compound, space group, method, result, experimental value
rhombohedral Ca2GaAl3, "R-3m, #166", DFT (r2SCAN), nearest neighbours (Al–Al) 2.79 Å; nearest neighbours (Ga–Al) 2.82 Å; nearest neighbours (Ca–Ga) 3.28 Å, -
CuFe(PO4)2, P1, r2SCAN+U, states at the Fermi level per eV per atom of its element (Cu 3d) 0.068; states at the Fermi level per eV per atom of its element (Fe 3d) 0.10; states at the Fermi level per eV per atom of its element (P 3p) 0.003; states at the Fermi level per eV per atom of its element (O 2p) 0.19, -
monoclinic BaZrZnAs3, "P21/m, #11", r2SCAN+rVV10, mean Bader basin volume (Ba) 27.4 Å³; mean Bader basin volume (Zr) 14.3 Å³; mean Bader basin volume (Zn) 14.4 Å³; mean Bader basin volume (As) 31.4 Å³, -
tetragonal Ba2InWO6, "I4/mmm, #139", r2SCAN+U, mean spins with what they induce (W) 1 μB, -
TiVWMo3, P21/m, DFT (r2SCAN), mean Bader charge (Ti) 1.18 e; mean Bader charge (V) 0.63 e; mean Bader charge (W) -0.62 e; mean Bader charge (Mo) -0.40 e, -
HfMn4P2, P42/mnm, DFT (r2SCAN), energy of formation -0.64 eV per atom, -
orthorhombic Mn2Fe, "Cmcm, #63", DFT (r2SCAN), states at the Fermi level per eV per atom of its element (Mn 3d) 0.34; states at the Fermi level per eV per atom of its element (Fe 3d) 0.37, -
orthorhombic Ca3Al2N4, "Pnnm, #58", DFT (r2SCAN), gap slope with pressure 55.1 meV/GPa; calculated gap slope with log volume -5.93 eV; calculated least direct gap slope with log volume -6.03 eV; hydrostatic bulk modulus 108 GPa, -
monoclinic SrFe(PO4)F2, "P21/c, #14", r2SCAN+U, Neel temperature 17 K; mean field temperature 102 K; Curie Weiss temperature -122 K; magnon bandwidth 12 meV; fastest magnon speed 4.5 km/s, -
triclinic C16H13Cl, "P-1, #2", r2SCAN+rVV10, volume 9.7 Å³ per atom, -
orthorhombic VCrIrPt, "Pmmm, #47", DFT (r2SCAN), energy of formation -0.47 eV per atom, -
tetragonal Pt3AuZn2, "P4/mmm, #123", DFT (r2SCAN), states at Fermi level with spin-orbit coupling 0.32 per eV per atom, -
FePdTeO6, C2, r2SCAN+U, mean electron mass 2.90 electron masses, -
tetragonal GaGeMoO6, "P42nm, #102", r2SCAN+U, energy of formation -2.00 eV per atom, -
triclinic Co7(HPO4)4(PO4)2, "P-1, #2", r2SCAN+U, hole mass (at 12° from [110]) 8.1 m_e; hole mass (at 19° from the normal to the ab plane) 11 m_e; hole mass (at 25° from [1−10]) 29 m_e, -
K2PbP4O12, I-4, DFT (r2SCAN), shear modulus 20.4 GPa; Young's modulus 49.6 GPa; Poisson ratio 0.21; density 3.53 g/cm³; hydrostatic bulk modulus 28.7 GPa; universal anisotropy index 0.21, "density = 3.524 g/cm³ (tetragonal, X-ray diffraction)"